DFT results

crystal & case & method & remark & result \\
\hline
the reaction CH2NC* → CH2* + CN* on Al/Rh-terminated RhAl(110) & - & harmonic transition-state theory on r2SCAN+rVV10//rev-vdW-DF2 & the same calculation in rev-vdW-DF2 missed its lab check on barriers & log10 of the forward rate constant in s⁻¹ at 200 °C 6.7; log10 of the forward rate constant in s⁻¹ at 300 °C 7.9; log10 of the forward rate constant in s⁻¹ at 400 °C 8.7; base-10 logarithm of the per-site reverse rate constant in s⁻¹ at 300 °C and unit coverages 5.0 \\
a-HfO2 (6.7 OH/nm²) & reaction O-H* + Hf(NMe2)4 → O-Hf(NMe2)3* + HNMe2 (Hf(NMe2)4 = tetrakis(dimethylamido)hafnium) at a full inhibitor layer of 3-hexyne (bound by hexyne + H* → C6H11*; 2.5 per nm²), less one molecule per cell,, 1.19 nm² supercell, gas pressure 10 Pa & transition-state theory on r2SCAN+rVV10 & not checked against measurements; one patch of a glass that a learned potential made; with estimated vibrations & lg(r_net / s⁻¹) per site, competing pathways excluded, T = 150 °C 1.9; lg(r_net / s⁻¹) per site, competing pathways excluded, T = 250 °C 0.2; lg(r_net / s⁻¹) per site, competing pathways excluded, T = 350 °C -1.0 \\
polar Pca2₁ HfO2 with cation-site fractions of 12.5% Al and 12.5% Ta & fully relaxed, single Hf24Al4Ta4O64 SQS & r2SCAN+rVV10 & - & cell volume normalized per cation site 32.62 Å³; average anion off-centering along the polar direction, relative to the fluorite sites 0.212 angstrom \\
SiH3Cl* → SiH2Cl* + H* on the Mo/Si-terminated (110) surface of tetragonal MoSi2 & - & optB88-vdW//rev-vdW-DF2 & the same calculation in rev-vdW-DF2 missed its lab check; it probably has a faster way to split & barrier height from the adsorbed reactant to the transition state 0.23 eV; ETS relative to the gas-phase reactant -1.29 eV \\